Simulation summary

According to PBEsol on HSE06 geometries, In on Si's site in diamond cubic Si (Fd-3m) (charge 0, spin 1/2, about Cs symmetry, nucleus: Si with 3 Si at 2.33 to 2.35 Å and 1 In at 2.53 Å, 4.13 Å from the atom with the most spin, mean of 2 alike) (remark: the cell is far too small for this state) has a net spin on the atom (in its Voronoi cell) of 0.019 electrons.
According to r2SCAN on HSE06 geometries, the La-vacancy pair (La_Hf–v_O) in monoclinic hafnium dioxide (P2₁/c) (charge -2, spin 1/2, on the O site with 3 Hf at a mean 2.08 Å, about C1 symmetry, nucleus: Hf with 6 O at 2.13 to 2.44 Å, with the most spin) has a net spin on the atom (in its Voronoi cell) of 0.367 electrons.
According to PBEsol on HSE06 geometries, O on C's site in 4H-SiC (P63mc) (4H polytype, charge +1, spin 1/2, on the hexagonal site of C, about Cs symmetry, nucleus: Si with 4 C at 1.87 to 1.89 Å, 2.89 Å from the atom with the most spin) has a net spin on the atom (in its Voronoi cell) of 0.026 electrons.
At the r2SCAN on HSE06 geometries level, C on Si's site next to C on Si's site in β-Si3N4 (P63/m) (charge -1, spin 1/2, about C1 symmetry, nucleus: Si with 4 N at 1.72 to 1.74 Å, 2.58 Å from the atom with the most spin) (remark: this charge is never the stable one) shows a net spin on the atom (in its Voronoi cell) of 0.031 electrons.
According to DFT-HSE06, an oxygen–zirconium divacancy (v_O–v_Zr) in ordered Hf₀.₅Zr₀.₅O₂ (Pc) (polar orthorhombic phase, Hf and Zr in alternate (001) planes, charge -3, spin 1/2, on the O site with 1 Hf and 2 Zr at a mean 2.11 Å, about C1 symmetry, nucleus: Hf with 7 O at 2.04 to 2.25 Å, 6.07 Å from the atom with the most spin) has a net spin on the atom (in its Voronoi cell) of 0.002 electrons and a net d spin on the atom (in its PAW sphere) of 0.001 electrons.
At the r2SCAN on HSE06 geometries level, the C-P pair (C_O–P_Si) in alpha-quartz silicon dioxide (P3₂21) (charge +1, spin 1, about C1 symmetry, nucleus: C with 1 P at 1.71 Å and 1 Si at 1.82 Å, part of the defect and with the most spin) shows a net spin on the atom (in its Voronoi cell) of 1.665 electrons.
According to PBEsol on HSE06 geometries, the vacancy-H pair (v_As–Hᵢ) in zincblende gallium(III) arsenide (charge +1, spin 1/2, about Cs symmetry, nucleus: Ga with 3 As at 2.46 to 2.48 Å and 1 H at 2.79 Å, with the most spin) (remark: this charge is never the stable one) has a net spin on the atom (in its Voronoi cell) of 0.277 electrons.
According to DD-PBE0 on HSE06 geometries, interstitial C in zinc-blende SiGe (F-43m) (an ordered alloy, charge +1, spin 1/2, about C2v symmetry, nucleus: Si with 4 Ge at 2.38 to 2.40 Å, 6.94 Å from the atom with the most spin, mean of 4 alike) (remark: sensitive to the k-mesh) has a net spin on the atom (in its Voronoi cell) of 0.002 electrons.